{"compound": "Rb2SeF6", "space_group": "No. 225", "method": "r2SCAN+rVV10", "enthalpy of formation [eV atom⁻¹]": -2.42}
{"compound": "NpCdPb2", "space_group": "P4/mmm", "method": "DFT (r2SCAN)", "enthalpy of formation [eV atom⁻¹]": -0.26}
{"compound": "hexagonal LiSrPO4", "method": "r2SCAN+rVV10", "enthalpy of formation [eV atom⁻¹]": -2.94}
{"compound": "CsCl-type MgPd", "space_group": "No. 221", "method": "DFT (PBE)", "enthalpy of formation [eV atom⁻¹]": -0.72}
{"compound": "Zr3V2As3", "space_group": "No. 129", "method": "r2SCAN+rVV10", "enthalpy of formation [eV atom⁻¹]": -1.06}
{"compound": "KAgO", "space_group": "No. 139", "method": "DFT (r2SCAN)", "enthalpy of formation [eV atom⁻¹]": -0.89}
{"compound": "FeGaO2Cl2", "space_group": "No. 4", "method": "r2SCAN+U+rVV10", "enthalpy of formation [eV atom⁻¹]": -1.54}
{"compound": "Zn4SiTe6", "space_group": "P-42m", "method": "r2SCAN+rVV10", "enthalpy of formation [eV atom⁻¹]": -0.39}